Y<sub>6</sub>CuSe<sub>3</sub>S<sub>2</sub> (C2/m, #12), (0 1 0) slab, d<sub>slab</sub> = 5.9 Å by HISS -> computed VBM–CBM gap 0.00 eV
BaLaAl<sub>2</sub>Ge<sub>2</sub> (P-3m1, #164), (11-20) slab, d<sub>slab</sub> = 4.3 Å by r²SCAN -> computed VBM–CBM gap 0.00 eV
Ru<sub>4</sub>Ni (Immm, #71), (0 0 1) slab, d<sub>slab</sub> = 13.1 Å by LDA -> computed VBM–CBM gap 0.00 eV
TiVO<sub>4</sub> (P2<sub>1</sub>/m, #11) by PBEsol -> computed VBM–CBM gap 0.16 eV